ordered Sn₀.₂₅Ge₀.₇₅O₂ (P2) / r²SCAN / average distance between Ge and its 6 nearest neighbours: 1.910 angstrom
ordered Ge₀.₇₅Si₀.₂₅O₂ (P2/m) / r²SCAN / average distance between Ge and its 6 nearest neighbours: 1.883 angstrom
GeSiO4 (P21/c) / PBEsol / average distance between Ge and its 6 nearest neighbours: 1.883 angstrom
ZrSiGe2O8 (P2/m) / PBEsol / average distance between Ge and its 6 nearest neighbours: 1.909 angstrom / average distance between Si and its 6 nearest neighbours: 1.831 angstrom
magnesium metagermanate (C2/m) / PBE / average distance between Ge and its 6 nearest neighbours: 1.961 angstrom
ordered Sn₀.₂₅Ge₀.₂₅Si₀.₅O₂ (Imm2) / r²SCAN / average distance between Ge and its 6 nearest neighbours: 1.896 angstrom
HfGe₃O₈ (P2/m) / PBEsol / average distance between Ge and its 6 nearest neighbours: 1.914 angstrom
ordered PbGeS₀.₅Se₀.₅Te (Pmm2) / PBE / average distance between Ge and its 6 nearest neighbours: 3.099 angstrom
ordered GeS₁.₂₅Se₀.₇₅ (Cm) / PBEsol / average distance between Ge and its 6 nearest neighbours: 2.471 angstrom
HfMn₃Fe₃Ge₆ (P2) / PBEsol / average distance between Ge and its 6 nearest neighbours: 2.503 angstrom
GeBiSbTe₄ (C2/m) / rev-vdW-DF2 / average distance between Ge and its 6 nearest neighbours: 3.007 angstrom
ordered Sn₀.₅Ge₀.₅O₂ (Pnc2) / PBEsol / average distance between Ge and its 6 nearest neighbours: 1.933 angstrom